Computed values

With DFT (r2SCAN), we obtain for the 193Ir Mössbauer spectrum of BaIrSbO6 (space group P312, #149) a quadrupolar splitting for Ir of -5.42 mm/s, a V_zz at the Ir nucleus of -35.1 ×10²¹ V/m² and a η_Q(Ir) of 0.00.
Calculations on the 193Ir Mössbauer spectrum of IrSe2F (space group P3m1, #156) with r2SCAN+rVV10 yield a quadrupolar splitting for Ir of 2.80 mm/s, a V_zz at the Ir nucleus of 18.2 ×10²¹ V/m² and a η_Q(Ir) of 0.00.
With DFT (r2SCAN), we obtain for the 193Ir Mössbauer spectrum of Ca2IrZn3 (space group P6_3/mmc, #194) a quadrupolar splitting for Ir of -2.60 mm/s, a V_zz at the Ir nucleus of -16.9 ×10²¹ V/m² and a η_Q(Ir) of 0.00.
With DFT (r2SCAN), we obtain for the 193Ir Mössbauer spectrum of Y8IrGa2 (space group C2/m, #12) a quadrupolar splitting for Ir of -0.58 mm/s, a V_zz at the Ir nucleus of -3.72 ×10²¹ V/m² and a η_Q(Ir) of 0.20.
With r2SCAN+rVV10, we obtain for the 197Au Mössbauer spectrum of HgAuUTe3 (space group Cmcm) a quadrupolar splitting for Au of -1.58 mm/s, a V_zz at the Au nucleus of -13.9 ×10²¹ V/m² and a η_Q(Au) of 0.69.
With DFT (r2SCAN), we obtain for the 197Au Mössbauer spectrum of MgAuZn (space group P6_3/mmc, #194) a quadrupolar splitting for Au of 2.12 mm/s, a V_zz at the Au nucleus of 20.0 ×10²¹ V/m² and a η_Q(Au) of 0.00.
Calculations on the 193Ir Mössbauer spectrum of Ba2IrF8 (space group C2/m, #12) with DFT (r2SCAN) yield a quadrupolar splitting for Ir of -6.35 mm/s, a V_zz at the Ir nucleus of -38.9 ×10²¹ V/m² and a η_Q(Ir) of 0.61.
Calculations on the 197Au Mössbauer spectrum of Mn4Pd7Au (space group P-1) with DFT (r2SCAN) yield a quadrupolar splitting for Au of 1.13 mm/s, a V_zz at the Au nucleus of 10.1 ×10²¹ V/m² and a η_Q(Au) of 0.58.
With DFT (r2SCAN), we obtain for the 193Ir Mössbauer spectrum of HfTi2Ir2In3 (space group Amm2, #38) a quadrupolar splitting for Ir of 2.38 mm/s, a V_zz at the Ir nucleus of 15.2 ×10²¹ V/m² and a η_Q(Ir) of 0.34.
Calculations on the 193Ir Mössbauer spectrum of Zr3Ir2PtZn3 (space group P-62m, #189) with DFT (r2SCAN) yield a quadrupolar splitting for Ir of 4.92 mm/s, a V_zz at the Ir nucleus of 31.9 ×10²¹ V/m² and a η_Q(Ir) of 0.00.
Calculations on the 197Au Mössbauer spectrum of Ca4Au2Ge (space group R-3m, #166) with DFT (r2SCAN) yield a quadrupolar splitting for Au of -0.29 mm/s, a V_zz at the Au nucleus of -2.69 ×10²¹ V/m² and a η_Q(Au) of 0.00.
Calculations on the 193Ir Mössbauer spectrum of IrSn3Ge (space group C2/m) with DFT (r2SCAN) yield a quadrupolar splitting for Ir of -1.14 mm/s, a V_zz at the Ir nucleus of -7.27 ×10²¹ V/m² and a η_Q(Ir) of 0.29.
With DFT (r2SCAN), we obtain for the 197Au Mössbauer spectrum of MgPd3Au (space group C2/c, #15) a quadrupolar splitting for Au of -1.00 mm/s, a V_zz at the Au nucleus of -8.99 ×10²¹ V/m² and a η_Q(Au) of 0.56.
With DFT (r2SCAN), we obtain for the 197Au Mössbauer spectrum of Sr2Au6Ga3 (space group R-3c, #167) a quadrupolar splitting for Au of 2.41 mm/s, a V_zz at the Au nucleus of 21.3 ×10²¹ V/m² and a η_Q(Au) of 0.64.
Calculations on the 197Au Mössbauer spectrum of Ca3AuGa2 (space group Cmmm, #65) with DFT (r2SCAN) yield a quadrupolar splitting for Au of 0.31 mm/s, a V_zz at the Au nucleus of 2.86 ×10²¹ V/m² and a η_Q(Au) of 0.45.
With DFT (r2SCAN), we obtain for the 193Ir Mössbauer spectrum of Zr5Ir2Bi2 (space group Cmce, #64) a quadrupolar splitting for Ir of -2.38 mm/s, a V_zz at the Ir nucleus of -14.3 ×10²¹ V/m² and a η_Q(Ir) of 0.70.
With DFT (r2SCAN), we obtain for the 197Au Mössbauer spectrum of FePd5Au2 (space group I4/mmm, #139) a quadrupolar splitting for Au of 0.85 mm/s, a V_zz at the Au nucleus of 7.94 ×10²¹ V/m² and a η_Q(Au) of 0.27.
With DFT (r2SCAN), we obtain for the 193Ir Mössbauer spectrum of NdIrGe2 (space group Immm, #71) a quadrupolar splitting for Ir of -2.77 mm/s, a V_zz at the Ir nucleus of -16.1 ×10²¹ V/m² and a η_Q(Ir) of 0.85.
With DFT (r2SCAN), we obtain for the 193Ir Mössbauer spectrum of CoIr (space group P-6m2) a quadrupolar splitting for Ir of -0.07 mm/s, a V_zz at the Ir nucleus of -0.45 ×10²¹ V/m² and a η_Q(Ir) of 0.00.
Calculations on the 197Au Mössbauer spectrum of Ca2Au2Hg3 (space group Cmmm, #65) with DFT (r2SCAN) yield a quadrupolar splitting for Au of 2.87 mm/s, a V_zz at the Au nucleus of 26.4 ×10²¹ V/m² and a η_Q(Au) of 0.36.
With DFT (r2SCAN), we obtain for the 197Au Mössbauer spectrum of AgAuZn4 (space group C2/m, #12) a quadrupolar splitting for Au of -0.98 mm/s, a V_zz at the Au nucleus of -9.16 ×10²¹ V/m² and a η_Q(Au) of 0.28.
With r2SCAN+rVV10, we obtain for the 197Au Mössbauer spectrum of Ag3AuTe2 (space group Ibam) a quadrupolar splitting for Au of -3.35 mm/s, a V_zz at the Au nucleus of -31.4 ×10²¹ V/m² and a η_Q(Au) of 0.19.
With DFT (r2SCAN), we obtain for the 197Au Mössbauer spectrum of La2PtAuGe4 (space group Amm2, #38) a quadrupolar splitting for Au of -0.76 mm/s, a V_zz at the Au nucleus of -6.98 ×10²¹ V/m² and a η_Q(Au) of 0.38.
With r2SCAN+rVV10, we obtain for the 193Ir Mössbauer spectrum of Y4IrTeSe2 (space group P2/m, #10) a quadrupolar splitting for Ir of -0.92 mm/s, a V_zz at the Ir nucleus of -5.60 ×10²¹ V/m² and a η_Q(Ir) of 0.64.